formula & symmetry & system & functional & computed energy band gap [eV] \\
\hline
1T-CrTe2 & - & - & HSE & 0.00 \\
BiCuO2 (bismuth copper oxide) & R-3m & - & r²SCAN & 0.73 \\
Y5Ti3N8 (yttrium titanium nitride) & R-3m & +0.8% uniaxial strain along [1-100] & GGA-PBEsol & 0.00 \\
Mg-Cu-Ga compound Mg4CuGa & I422 & +2.4% biaxial strain in the (110) plane & r2SCAN-L & 0.00 \\